DFT results

When CeK2N6O18 (space group P21/c) is calculated with DFT (r2SCAN), the n(K 3p) per atom summed over filled states is 6.0, the DOS-weighted average of E − E_VBM over occupied K 3p states is -10.88 eV, the n(Ce 5d) per atom summed over filled states is 1.4, the DOS-weighted average of E − E_VBM over occupied Ce 5d states is -3.80 eV, the n(Ce 4f) per atom summed over filled states is 0.9 and the DOS-weighted average of E − E_VBM over occupied Ce 4f states is -0.67 eV. We ran DFT (r2SCAN) on CsPtNpO6 (space group Imma) and found that its n(Cs 5p) per atom summed over filled states is 5.9, its mean energy of the filled cesium 5p states measured from the Fermi level is -6.95 eV, its n(Pt 5d) per atom summed over filled states is 7.3, its mean energy of the filled platinum 5d states measured from the Fermi level is -4.31 eV, its n(Np 6d) per atom summed over filled states is 1.7 and its mean energy of the filled neptunium 6d states measured from the Fermi level is -3.97 eV. We ran r²SCAN+rVV10 on C14H18N2O5Zn (space group C2/c) and found that its n(N 2p) per atom summed over filled states is 3.6, its DOS-weighted average of E − E_VBM over occupied N 2p states is -5.07 eV, its n(H 1s) per atom summed over filled states is 0.7, its DOS-weighted average of E − E_VBM over occupied H 1s states is -6.07 eV, its n(Zn 3d) per atom summed over filled states is 10 and its DOS-weighted average of E − E_VBM over occupied Zn 3d states is -4.81 eV. We ran r²SCAN+rVV10 on N3H (space group Cc) and found that its n(N 2p) per atom summed over filled states is 3.2, its DOS-weighted average of E − E_VBM over occupied N 2p states is -4.50 eV, its n(H 1s) per atom summed over filled states is 0.6 and its DOS-weighted average of E − E_VBM over occupied H 1s states is -8.96 eV. We ran DFT (r2SCAN) on HfIn3Ti4 (space group P4/mmm) and found that its n(In 5p) per atom summed over filled states is 2.5 and its mean energy of the filled indium 5p states measured from the Fermi level is -2.88 eV. We ran r²SCAN+rVV10 on Cl8NpRbTl2 (space group P2/m) and found that its n(Np 5f) per atom summed over filled states is 3.8, its mean energy of the filled neptunium 5f states measured from the Fermi level is -1.04 eV, its n(Cl 3p) per atom summed over filled states is 5.3 and its mean energy of the filled chlorine 3p states measured from the Fermi level is -2.31 eV. When Cu8Ga2Mn (space group C2/m) is calculated with DFT (r2SCAN), the n(Mn 3d) per atom summed over filled states is 5.6, the mean energy of the filled manganese 3d states measured from the Fermi level is -3.37 eV, the n(Cu 3d) per atom summed over filled states is 9.7, the mean energy of the filled copper 3d states measured from the Fermi level is -3.40 eV, the n(Ga 4s) per atom summed over filled states is 1.3 and the mean energy of the filled gallium 4s states measured from the Fermi level is -7.15 eV. When CGa2NSc6 (space group Fm-3m) is calculated with DFT (r2SCAN), the n(Sc 3d) per atom summed over filled states is 1.7, the mean energy of the filled scandium 3d states measured from the Fermi level is -2.30 eV, the n(Ga 4s) per atom summed over filled states is 1.3, the mean energy of the filled gallium 4s states measured from the Fermi level is -6.50 eV, the n(Ga 4p) per atom summed over filled states is 2.9 and the mean energy of the filled gallium 4p states measured from the Fermi level is -1.83 eV. When IrLaNiPSn (space group P4/nmm) is calculated with DFT (r2SCAN), the n(Ir 5d) per atom summed over filled states is 7.8, the mean energy of the filled iridium 5d states measured from the Fermi level is -3.61 eV, the n(Sn 5s) per atom summed over filled states is 1.3, the mean energy of the filled tin 5s states measured from the Fermi level is -8.14 eV, the n(Sn 5p) per atom summed over filled states is 2.9 and the mean energy of the filled tin 5p states measured from the Fermi level is -3.78 eV. When IrS4Sn (space group C2/m) is calculated with r²SCAN+rVV10, the n(Sn 5s) per atom summed over filled states is 1.3, the mean energy of the filled tin 5s states measured from the Fermi level is -7.43 eV, the n(Sn 5p) per atom summed over filled states is 1.9, the n(Ir 5d) per atom summed over filled states is 7.4, the mean energy of the filled iridium 5d states measured from the Fermi level is -2.79 eV and the n(S 3p) per atom summed over filled states is 4.4. When BiKZn (space group P63/mmc) is calculated with r²SCAN+rVV10, the n(Bi 6p) per atom summed over filled states is 4.5 and the mean energy of the filled bismuth 6p states measured from the Fermi level is -1.85 eV. When K3InV2O8 (space group P-3m1) is calculated with DFT (r2SCAN), the n(K 3p) per atom summed over filled states is 6.0, the DOS-weighted average of E − E_VBM over occupied K 3p states is -11.26 eV, the n(In 5s) per atom summed over filled states is 0.5, the DOS-weighted average of E − E_VBM over occupied In 5s states is -5.21 eV, the n(In 5p) per atom summed over filled states is 0.7 and the DOS-weighted average of E − E_VBM over occupied In 5p states is -3.52 eV. We ran DFT (r2SCAN) on Ba4Ta2WO12 (space group R3m) and found that its n(O 2p) per atom summed over filled states is 5.0 and its DOS-weighted average of E − E_VBM over occupied O 2p states is -1.96 eV. When PbTi4S8 (space group R-3m) is calculated with DFT (r2SCAN), the n(Pb 6s) per atom summed over filled states is 1.9, the mean energy of the filled lead 6s states measured from the Fermi level is -8.28 eV, the n(Pb 6p) per atom summed over filled states is 1.3, the n(Ti 3d) per atom summed over filled states is 2.7, the mean energy of the filled titanium 3d states measured from the Fermi level is -3.53 eV and the n(S 3p) per atom summed over filled states is 4.6. We ran DFT (r2SCAN) on Cu2Lu2O5 (space group Pna21) and found that its n(O 2p) per atom summed over filled states is 5.0 and its DOS-weighted average of E − E_VBM over occupied O 2p states is -3.28 eV. When Yb(IO3)3 (space group P21/c) is calculated with DFT (r2SCAN), the n(Yb 5d) per atom summed over filled states is 1.2, the DOS-weighted average of E − E_VBM over occupied Yb 5d states is -3.38 eV, the n(Yb 4f) per atom summed over filled states is 13, the DOS-weighted average of E − E_VBM over occupied Yb 4f states is -1.33 eV, the n(I 5p) per atom summed over filled states is 2.2 and the DOS-weighted average of E − E_VBM over occupied I 5p states is -4.98 eV. When NiRh2Zn3Zr3 (space group P-62m) is calculated with DFT (r2SCAN), the n(Zr 4d) per atom summed over filled states is 3.2, the mean energy of the filled zirconium 4d states measured from the Fermi level is -2.43 eV, the n(Ni 3d) per atom summed over filled states is 9.0, the mean energy of the filled nickel 3d states measured from the Fermi level is -1.84 eV, the n(Rh 4d) per atom summed over filled states is 8.4 and the mean energy of the filled rhodium 4d states measured from the Fermi level is -3.08 eV. When AgGa2Al (space group R3m) is calculated with DFT (r2SCAN), the n(Ag 4d) per atom summed over filled states is 9.8, the mean energy of the filled silver 4d states measured from the Fermi level is -5.53 eV, the n(Ga 4s) per atom summed over filled states is 1.2, the mean energy of the filled gallium 4s states measured from the Fermi level is -5.89 eV, the n(Ga 4p) per atom summed over filled states is 2.1 and the mean energy of the filled gallium 4p states measured from the Fermi level is -4.21 eV. When Ba6Cl2SSe3 (space group C2/m) is calculated with r²SCAN+rVV10, the n(Cl 3p) per atom summed over filled states is 5.8 and the mean energy of the filled chlorine 3p states measured from the Fermi level is -6.75 eV. When NiCoV4O12 (space group P1) is calculated with r²SCAN+U, the n(Ni 3d) per atom summed over filled states is 8.1, the DOS-weighted average of E − E_VBM over occupied Ni 3d states is -2.79 eV, the n(Co 3d) per atom summed over filled states is 7.1, the DOS-weighted average of E − E_VBM over occupied Co 3d states is -2.45 eV, the n(V 3d) per atom summed over filled states is 2.9 and the DOS-weighted average of E − E_VBM over occupied V 3d states is -3.93 eV. We ran DFT (r2SCAN) on CaAgAl6 (space group P4/mmm) and found that its n(Ag 4d) per atom summed over filled states is 9.6, its mean energy of the filled silver 4d states measured from the Fermi level is -6.65 eV, its n(Al 3p) per atom summed over filled states is 2.4 and its mean energy of the filled aluminum 3p states measured from the Fermi level is -3.40 eV. We ran r²SCAN+U on Ca2FeO6Rh (space group P21/c) and found that its n(Fe 3d) per atom summed over filled states is 5.7, its mean energy of the filled iron 3d states measured from the Fermi level is -6.04 eV, its n(Rh 4d) per atom summed over filled states is 6.7, its mean energy of the filled rhodium 4d states measured from the Fermi level is -4.22 eV, its n(O 2p) per atom summed over filled states is 5.1 and its mean energy of the filled oxygen 2p states measured from the Fermi level is -3.03 eV. When CaPd2Zn2 (space group I4/mmm) is calculated with DFT (r2SCAN), the n(Pd 4d) per atom summed over filled states is 9.6, the mean energy of the filled palladium 4d states measured from the Fermi level is -3.14 eV, the n(Zn 3d) per atom summed over filled states is 10 and the mean energy of the filled zinc 3d states measured from the Fermi level is -7.46 eV. When Tl4GeSe4 (space group C2/c) is calculated with r²SCAN+rVV10, the n(Se 4p) per atom summed over filled states is 4.5 and the DOS-weighted average of E − E_VBM over occupied Se 4p states is -2.18 eV.